DFT results

compound  space group  case  theory  remark  result
fifth intermediate in the aqueous cleavage of the Si-N bond of Si(NHSiH3)F2-NHSiH3 (a cluster model of silicon nitride) by HF with HCl  -  3 further explicit waters, etchant at 1 mol/L, its parts already together, associative path; at this point: adduct  B3LYP-D4/C-PCM  -  Si-N distance (bond to the leaving group) 1.952 Å; Si-O distance (new bond) 1.752 Å; angle between the new bond and the bond to the leaving group 90 degrees
chlorine incorporated in place of oxygen in an amorphous oxide of In, Ga and Zn in the atomic ratio 1:4:1  -  on a fourfold-coordinated O site with Ga (1.85, 1.90, 2.13 Å) and Zn (2.20 Å) neighbors in the pristine host  r2SCAN  a learned potential made the glass; not checked against measurements; one site in one model; in a larger cell the conduction band may take its electrons  transition level below conduction band (+1/-1) -0.40 eV
hafnon (hafnium orthosilicate)  -  defect pair of Ti at the Hf position and antisite Si on the Hf sublattice (TiHf–SiHf), lowest formation energy configuration for each q  r2SCAN  not checked against measurements  relaxation volume (charge 0) -14.8 Å³; slope of the formation energy with tensile biaxial strain in the (001) plane (charge 0) 477 meV/%; slope of the formation energy with tensile strain under uniaxial stress along [100] (charge 0, minimum over orientations) 200 meV/%; slope of the formation energy with tensile strain under uniaxial stress along [100] (charge 0, maximum over orientations) 253 meV/%
methyl-terminated OSG (SiCOH) with Me/Si ≈ 0.33 (Si30C10O55H30 cell)  -  reaction Si-CH3 + H2S → Si-SH + CH4 of one molecule with one Si-CH3 bond, mean from a sample of 3 typical bonds  r²SCAN+rVV10  this method missed its lab check on reaction energies; the glass is a bond-switching model  reaction energy (from the free gas and the empty glass, with the by-product removed to the gas, negative if favourable) -0.62 eV
Al1 Ga3 P4  P-43m  Pd at the Ga position (PdGa), chemically ordered alloy  r²SCAN with HSE06 band edges  less sure for a partly filled d or f shell; a charge may not be stable  transition level above valence band (-2/-3) 2.17 eV; transition level below conduction band (-2/-3) 0.12 eV
unpassivated a-Al2O3  -  one impact of a neutral 50 eV Ar atom, incidence: normal, impact parameters: 0.79 Å (O, 0.6 Å deep) and 0.88 Å (Al, 1.2 Å deep), slab temperature: 0 K, depth origin: topmost host atom, positive downward  r²SCAN molecular dynamics  one trajectory, not a mean; a learned potential made the glass  distance from the projectile to its nearest atom (at 31.6 fs) 2.23 Å; distance from the projectile to its nearest atom (at 52.6 fs) 2.27 Å; distance from the projectile to its nearest atom (at 79.8 fs) 2.51 Å; distance from the projectile to its nearest atom (at 101.3 fs) 2.83 Å; distance from the projectile to its nearest atom (at 139.3 fs) 3.51 Å; distance from the projectile to its nearest atom (at 157.9 fs) 3.54 Å
ferroelectric Pca2_1 Hf0.5Zr0.5O2(001) film sandwiched between W(110) electrodes under short-circuit conditions  -  8-cation-plane ordered alloy film, ε_biaxial = +1%, W (bcc) strained to match, abrupt contacts, single-domain state, P vs. cubic fluorite  r²SCAN+rVV10  this method missed its lab check; includes any change in the interface's bonding  change in the electron barrier on polarization switching (pointing away from the electrode minus toward it) -0.53 eV; effective screening length -0.041 Å
amorphous multicomponent oxide with In, Ga and Zn cations in a mole ratio of 5:1:3  -  In atom (bonded to 6 O; 3.95 Å from the defect) at an O vacancy with one H 2.5 Å away (charge -1; as H on metal; the missing O was bonded to 2 In, 1 Ga and 1 Zn; the metals nearest to the vacant site are In at 1.8 Å, In at 1.9 Å, In at 2.7 Å, In at 3.3 Å and Ga at 3.6 Å)  LAK on r²SCAN geometries  such values missed their lab check, which had only other elements; a learned potential made the glass; it may ionize in a larger cell; metals trap two of the electrons, and in HSE06 such forms are almost never as stable as charge +1  quadrupole coupling C_Q of ¹¹⁵In -232 MHz
amorphous multicomponent oxide with In, Ga and Zn cations in a mole ratio of 2:3:1  -  Ga atom (neighbours O at 1.88, 1.91 and 1.91 Å; nearest metal Zn at 2.66 Å; 3.56 Å from the defect) with the most spin in its sphere at an O vacancy holding one H (charge 0; as H on metal; the missing O was bonded to 1 In, 2 Ga and 1 Zn; nearest metals Ga at 1.8 Å, Ga at 2.2 Å, In at 2.4 Å, Zn at 2.9 Å and Ga at 3.6 Å)  r2SCAN  not checked against measurements; a learned potential made the glass; it may ionize in a larger cell; this method's Ga and In couplings were 30 to 70% too small in two measured radicals; the isotropic part lacks core polarization; this form is never the stable one in HSE06  isotropic ⁶⁹Ga hyperfine coupling 2794 MHz; principal ⁶⁹Ga hyperfine value (smallest in size) 2746 MHz; principal ⁶⁹Ga hyperfine value (middle in size) 2747 MHz; principal ⁶⁹Ga hyperfine value (largest in size) 2889 MHz
aluminum nitride  -  defect pair of Y at the Al position and Sc at the Al position (YAl–ScAl), charge -1, spin 1/2, about C1 symmetry, nucleus: Sc with 4 N at 2.04 to 2.11 Å, part of the defect and with the most spin  PBEsol on HSE06 geometries  not checked against measurements; the sign means little, as η is near 1  quadrupole coupling eQVzz/h of ⁴⁵Sc -14.3 MHz
clean Al(111)  -  Al atom (in AlCl2; bonded to 2 Cl, and to 2 Al of the surface) of the adsorbed product of the step AlCl3 → AlCl2* + Cl*, adsorbed at an areal density of 0.91/nm²  PBEsol ΔSCF on r²SCAN+rVV10 geometries  its lab check passed, but had no case like this; the product may have lower forms  core-level Al 2p3/2 binding energy (from the Fermi level, calibrated to one measured line) 73.41 eV; core-level Al 2p3/2 binding-energy shift (relative to the substrate's own line) 0.77 eV
clean Ru(0001)  -  ordered monolayer of the thiol C6H6S (R-SH → RS* + ½ H2, R = phenyl), 3.97 × 10¹⁴ molecules/cm², 2 per cell  rev-vdW-DF2  not checked against measurements; a ring has leant over, and binds through its carbons  reaction energy per molecule (from the uncoated surface and the gas, negative if favourable) -2.58 eV; reaction energy per area (from the uncoated surface and the gas, negative if favourable) -10.2 eV/nm²
monoclinic (P21/c) Hf0.5Zr0.5O2 with Mg on 6.25% of the cation sites and Nb on 12.5% of the cation sites  -  stress-free, one quasi-random Hf13Zr13Nb4Mg2O64 cell  r2SCAN  not checked against measurements  shortest edge of the pseudocubic cell 5.102 Å; middle edge of the pseudocubic cell 5.177 Å; longest edge of the pseudocubic cell 5.292 Å
Al3 Ga1 P4  P-43m  Sn at the P position (SnP), chemically ordered alloy  r²SCAN with HSE06 band edges  a charge may not be stable; may be too deep; this method missed its lab check  transition level above valence band (+2/+1) 0.12 eV; transition level below conduction band (+2/+1) 2.19 eV
the aqueous equilibrium [Fe(C2HO4)(H2O)4]⁺ ⇌ [Fe(C2O4)(H2O)4] + H⁺  -  ligand, in any protonation state: oxalate  ωB97M-V/SMD//B3LYP-D4 with no outer waters and a literature proton hydration energy  this method missed its lab check; the method's mean absolute error on like measurements is 4.1 log units  pKa at 25 °C -0.9; standard Gibbs energy of reaction at 25 °C -5.1 kJ/mol
amorphous-phase Y2Si2O7  -  one He atom, at one cell's bottleneck, in a ring of 2 Y, 2 Si and 4 O atoms, centred 1.67 Å from the nearest atom of the undisturbed glass, closest contact He to O 2.11 Å, at the transition state  r²SCAN+rVV10  a learned potential made the glass  harmonic wavenumber of the guest with the glass held still (highest mode) 770 cm-1; harmonic wavenumber of the guest with the glass held still (2nd highest mode) 510 cm-1
tungsten semicarbide  P-31m  Ca diffusion by exchange with a vacancy, occupying the W lattice site, associated with a missing W atom  r2SCAN  this method missed its lab check  activation energy of diffusion at a fixed vacancy concentration 2.95 eV
germanium  -  defect pair of the H interstitial and In at a substitutional site (H_i–In_Ge), at the measured lattice, charge 0, atom: Ge with 3 Ge at 2.42 to 2.44 Å and 1 In at 2.52 Å, 2.5 Å from the defect  r²SCAN ΔSCF  such values missed their lab check; one k-point can split like atoms by about 0.3 eV  core-level Ge 2p binding-energy shift (relative to the perfect crystal) -0.32 eV; initial-state part of the Ge 2p shift (relative to the perfect crystal) -0.28 eV; final-state (screening) part of the Ge 2p shift (relative to the perfect crystal) -0.04 eV
an extra Cl atom in amorphous Ta75Si25  -  mean over cells, without zero-point energy  PBEsol on rescaled r²SCAN geometries  not checked against measurements; for H in metallic glasses such barriers are mostly above the measured ones; a learned potential made the glass  activation energy of permeation (per atom, from Cl2 gas) 2.79 eV
α-quartz silicon dioxide  -  defect pair of Sn at the Si position and Hf at the Si position (SnSi–HfSi), charge +1, spin 1/2, about C1 symmetry, nucleus: Si with 4 O at 1.61 to 1.62 Å, 4.74 Å from the atom with the most spin  PBEsol on HSE06 geometries  the isotropic part lacks core polarization  isotropic ²⁹Si hyperfine coupling a 0.77 MHz; axial ²⁹Si hyperfine coupling b (A∥ = a + 2b) -0.08 MHz
a-InGaO (In:Ga = 1:1)  -  Ga atom (bonded to 4 O; 3.94 Å from the defect) at interstitial H (charge -1; as a hydroxyl; nearest metals In at 2.4 Å, Ga at 2.6 Å, In at 2.8 Å, Ga at 3.1 Å and Ga at 3.3 Å)  r2SCAN  not checked against measurements; a learned potential made the glass; metals trap two of the electrons, and in HSE06 such forms are almost never as stable as charge +1; without the cell's charged background, about 0.2 eV higher per unit of positive charge; with the core hole its sign may differ  initial-state Ga 1s binding-energy shift (relative to its element's mean in the defect-free film) 0.33 eV; initial-state Ga 1s binding-energy shift (relative to the same atom without the defect) 0.25 eV
AlH(CH3) on Al-terminated Al3Ti(110) with 15.0 F atoms per nm² preadsorbed  -  slab cell with a surface area of 1.4 nm²  r²SCAN+rVV10//rev-vdW-DF2  the same calculation in rev-vdW-DF2 missed its lab check on clean surfaces; the surface itself rearranges; the layer has a lower arrangement that the search missed; may include a further rebuilding of the surface  formation energy (against Al(s) and CH4(g)) -0.21 eV
HfC  Fm-3m  dissolved Ge, rich limits set by the pure elements or spontaneous vacancies, ignoring other compounds  r2SCAN  this method missed its lab check  equilibrium activation energy of diffusion by Hf vacancies, from its most stable site (Hf-rich) 15.30 eV; equilibrium activation energy of diffusion by C vacancies, from its most stable site (Hf-rich) 3.47 eV; equilibrium activation energy of diffusion by Hf vacancies, from its most stable site (C-rich) 10.96 eV; equilibrium activation energy of diffusion by C vacancies, from its most stable site (C-rich) 4.91 eV
vapor-phase protonolysis of V(N(CH3)2)4 with CH3OH, yielding V(N(CH3)2)3(CH3O) + HN(CH3)2  -  -  transition-state theory with Eckart tunneling on r²SCAN-D4//ωB97X-D3(BJ)  the same calculation in ωB97M-V missed its lab check on rates  log10 of the rate constant in cm³ molecule⁻¹ s⁻¹ (100 °C, high-pressure limit) -15.9; log10 of the rate constant in cm³ molecule⁻¹ s⁻¹ (200 °C, high-pressure limit) -15.7; log10 of the rate constant in cm³ molecule⁻¹ s⁻¹ (300 °C, high-pressure limit) -15.5; log10 of the rate constant in cm³ molecule⁻¹ s⁻¹ (400 °C, high-pressure limit) -15.4
NbSi2  P6222  B trapped at a vacancy of Nb, B next to 4 Si  PBEsol on rescaled r²SCAN geometries  not checked against measurements  binding energy of interstitial B to the vacancy (positive if they attract, without zero-point energy) 0.46 eV; binding energy of interstitial B to the vacancy (positive if they attract, with zero-point energy from r2SCAN) 0.46 eV
a-GaZnO (Ga:Zn = 1:1)  -  Ga atom (bonded to 4 O; 3.37 Å from the defect) at interstitial H (charge +1; as a hydroxyl; nearest metals Ga at 2.3 Å, Ga at 2.3 Å, Zn at 2.4 Å, Ga at 2.7 Å and Zn at 3.0 Å)  r2SCAN  not checked against measurements; a learned potential made the glass; includes a lasting rearrangement of the glass; without the cell's charged background, about 0.2 eV higher per unit of positive charge; with the core hole its sign may differ  initial-state Ga 1s binding-energy shift (relative to its element's mean in the defect-free film) 0.13 eV; initial-state Ga 1s binding-energy shift (relative to the same atom without the defect) 0.03 eV
4H-silicon carbide  P63mc  defect pair of vanadium at the Si position and S at the C position, 4H polytype, charge +2, spin 1/2, on the quasi-cubic site of C and the quasi-cubic site of Si, about Cs symmetry, nucleus: C with 3 Si at 1.87 to 1.92 Å and 1 V at 1.88 Å, 1.88 Å from the atom with the most spin  DD-PBE0 on HSE06 geometries  -  isotropic ¹³C hyperfine coupling a -15.1 MHz; axial ¹³C hyperfine coupling b (A∥ = a + 2b) -1.96 MHz; net spin on the atom (in its Voronoi cell) -0.043 electrons
gas-phase ligand exchange Ru(Me-amd)2(CO)2 + SiH(CH3)3 → RuH(Me-amd)(CO)2 + Si(CH3)3(N(C(CH3)(NCH3))(CH3))  -  Me-amd: N,N'-dimethylacetamidinate  transition-state theory with Eckart tunneling on ωB97M-V//ωB97X-D3(BJ)  not checked against measurements; part of the path wasn't followed, so the barrier may be higher  log10 of the rate constant in cm³ molecule⁻¹ s⁻¹ (100 °C, high-pressure limit) -29.4; log10 of the rate constant in cm³ molecule⁻¹ s⁻¹ (200 °C, high-pressure limit) -26.8; log10 of the rate constant in cm³ molecule⁻¹ s⁻¹ (300 °C, high-pressure limit) -25.1; log10 of the rate constant in cm³ molecule⁻¹ s⁻¹ (400 °C, high-pressure limit) -23.8
amorphous multicomponent oxide with In, Ga and Zn cations in a mole ratio of 2:1:2  -  Ga atom (bonded to 5 O at 1.85 to 2.17 Å), undefected host, quenched structure no. 5  HSE06 on r²SCAN geometries  such values missed their lab check; a learned potential made the glass  quadrupole coupling C_Q of ⁷¹Ga -18.1 MHz
a single W adatom on Cu(100) with a quarter monolayer of S  -  -  r²SCAN+rVV10  the added element's arrangement is assumed  distance to the nearest S atom (at the easiest hop's saddle) 2.16 Å; height above the clean surface's outermost atom (at the easiest hop's saddle) 0.39 Å; Bader charge (at the easiest hop's saddle) 0.75 e; magnitude of its Hirshfeld spin moment (at the easiest hop's saddle) 1.95 μB
HZO  Pc  defect pair of the H interstitial and Sc at the Hf position (H_i–Sc_Hf), alloy with ordered site occupancies, energetically preferred defect structure taken separately for each charge  DD-r²SCAN  the supercell may bias an open shell's anisotropy; not checked against measurements  lowest principal value of the elastic dipole (positive if it expands the crystal) (charge +1, Fermi level at the valence band top) -3.3 eV; middle principal value of the elastic dipole (positive if it expands the crystal) (charge +1, Fermi level at the valence band top) 5.0 eV; highest principal value of the elastic dipole (positive if it expands the crystal) (charge +1, Fermi level at the valence band top) 7.3 eV
amorphous SiO2 with one OH group to six Si (modelled as Si36O75H6)  -  one NH3 molecule, at one cell's bottleneck, in a ring of 11 Si and 11 O atoms, centred 2.21 Å from the nearest atom of the undisturbed glass, closest contact H to O 2.02 Å  r²SCAN on r²SCAN+rVV10 geometries  not checked against measurements; the glass is a bond-switching model; a lower path may be missing  barrier to permeation (highest point of the easiest path through the glass, relative to the free gas) 0.58 eV; barrier to diffusion (highest point of the easiest path through the glass, relative to the lowest site) 1.28 eV